gas-phase electron-impact dissociative ionization AlOI + e⁻ → O⁺ + AlI + 2e⁻ by r2SCAN-D4//ωB97X-D3(BJ) (remark: not checked against measurements) -> thermochemical threshold at 0 K 18.34 eV
gas-phase dissociative electron attachment e⁻ + AlMe2(CH2Ph) → AlMe2 + CH2Ph⁻ by PBE0-D3(BJ)//ωB97X-D3(BJ) (remark: not checked against measurements) -> thermochemical threshold at 0 K 2.07 eV
reaction ReO₂(NH₂)(g) + e⁻ → ReO₂⁻(g) + NH₂⁺(g) + e⁻ by r2SCAN-D4//ωB97X-D3(BJ) (remark: not checked against measurements) -> thermochemical threshold at 0 K 13.39 eV
gas-phase ion-pair formation e⁻ + HfF4(NMe3) → HfF4⁻ + NMe3⁺ + e⁻ by PBE0-D3(BJ)//ωB97X-D3(BJ) (remark: not checked against measurements) -> thermochemical threshold at 0 K 8.29 eV
the gas-phase dissociative ionization e⁻ + CHClI2 → CClI2 + H⁺ + 2 e⁻ by B2GP-PLYP-D3(BJ)//ωB97X-D3(BJ) (remark: this method's mean absolute error is over its lab check's limit) -> thermochemical threshold at 0 K 17.38 eV
gas-phase dissociative electron attachment e⁻ + GeCl2(OiPr) → GeCl(OiPr) + Cl⁻ by PBE0-D3(BJ)//ωB97X-D3(BJ) (remark: not checked against measurements) -> thermochemical threshold at 0 K -1.56 eV
gas-phase dissociative electron attachment e⁻ + Ge(CH2tBu)Cl3 → GeCl3⁻ + CH2tBu by r2SCAN-D4//ωB97X-D3(BJ) (remark: not checked against measurements) -> thermochemical threshold at 0 K -0.76 eV
gas-phase dissociative attachment (e + Pt(PF₃)₃ → PF₃ + Pt(PF₃)₂⁻) by ωB97M-V//ωB97X-D3(BJ) (remark: not checked against measurements) -> thermochemical threshold at 0 K 0.32 eV
the gas-phase dissociative ionization e⁻ + SiCpMe3 → SiCpMe2⁺ + CH3 + 2 e⁻ by PBE0-D3(BJ)//ωB97X-D3(BJ) (remark: not checked against measurements) -> thermochemical threshold at 0 K 9.23 eV
gas-phase electron-impact dissociative ionization IrO₂Br₂ + e⁻ → Br⁺ + IrO₂Br + 2e⁻ by CCSD(T)//ωB97X-D3(BJ) (remark: not checked against measurements; some of this molecule's thresholds have a large triples correction) -> thermochemical threshold at 0 K 12.37 eV
the gas-phase dissociative ionization e⁻ + CaBr → Ca⁺ + Br + 2 e⁻ by ωB97M-V//ωB97X-D3(BJ) (remark: not checked against measurements) -> thermochemical threshold at 0 K 9.51 eV
gas-phase dissociative attachment (e + Mn(CO)₄ → CO + Mn(CO)₃⁻) by B2GP-PLYP-D3(BJ)//ωB97X-D3(BJ) (remark: not checked against measurements; the double hybrid and the other functionals disagree; a ground state's spin is unsure; spin-contaminated) -> thermochemical threshold at 0 K 1.54 eV
gas-phase ion-pair formation e⁻ + AlH(OiPr) → AlH⁻ + OiPr⁺ (rearranged) + e⁻ by ωB97M-V//ωB97X-D3(BJ) (remark: not checked against measurements) -> thermochemical threshold at 0 K 8.82 eV
gas-phase dissociative electron attachment e⁻ + Zr(iPr)(OMe)3 → Zr(iPr)(OMe)2 + OCH3⁻ by PBE0-D3(BJ)//ωB97X-D3(BJ) (remark: not checked against measurements) -> thermochemical threshold at 0 K 3.48 eV
gas-phase dissociative ionization e⁻ + ZrMeF3 → ZrMeF2⁺ + F + 2 e⁻ by B2GP-PLYP-D3(BJ)//ωB97X-D3(BJ) (remark: not checked against measurements) -> thermochemical threshold at 0 K 14.15 eV
gas-phase ion-pair formation e⁻ + Zn(allyl)Cl → ZnCl⁻ + allyl⁺ + e⁻ by CCSD(T)//ωB97X-D3(BJ) (remark: not checked against measurements) -> thermochemical threshold at 0 K 8.59 eV
gas-phase dissociative ionization e⁻ + Mo(C4H6) → Mo⁺ + 1,3-C4H6 + 2 e⁻, ligand: butadiene by CCSD(T)//ωB97X-D3(BJ) (remark: not checked against measurements; some of this molecule's thresholds have a large triples correction; a ground state's spin is unsure) -> thermochemical threshold at 0 K 8.25 eV
gas-phase Pt(CO)(NH₃)⁺ production via e⁻ + Pt(CO)₂(NH₃) → Pt(CO)(NH₃)⁺ + CO + 2e⁻ by r2SCAN-D4//ωB97X-D3(BJ) (remark: not checked against measurements) -> thermochemical threshold at 0 K 9.01 eV
gas-phase DEA reaction C₂H₅Cl + e⁻ → CH₂ClCH₂ + H⁻, parent molecule: chloroethane by CCSD(T)//ωB97X-D3(BJ) (remark: not checked against measurements) -> thermochemical threshold at 0 K 3.58 eV
gas-phase dissociative electron attachment e⁻ + SnF4(py) → SnF3(py)⁻ (as loosely held pieces) + F, py: pyridine by ωB97M-V//ωB97X-D3(BJ) (remark: not checked against measurements) -> thermochemical threshold at 0 K 1.19 eV
the gas-phase dissociative ionization e⁻ + InCl3(CO) → InCl3⁺ + CO + 2 e⁻ by ωB97M-V//ωB97X-D3(BJ) (remark: not checked against measurements) -> thermochemical threshold at 0 K 11.35 eV
the gas-phase ion-pair formation e⁻ + AlH2Et → AlH2⁻ + C2H5⁺ + e⁻ by CCSD(T)//ωB97X-D3(BJ) (remark: not checked against measurements) -> thermochemical threshold at 0 K 10.23 eV
gas-phase electron-impact dissociative ionization GeF₄(PH₃) + e⁻ → F⁺ + GeF₃(PH₃) + 2e⁻ by ωB97M-V//ωB97X-D3(BJ) (remark: not checked against measurements) -> thermochemical threshold at 0 K 22.50 eV
gas-phase dissociative electron attachment e⁻ + SiF3(NEt2) → SiF2(NEt2) + F⁻ by ωB97M-V//ωB97X-D3(BJ) (remark: not checked against measurements) -> thermochemical threshold at 0 K 3.68 eV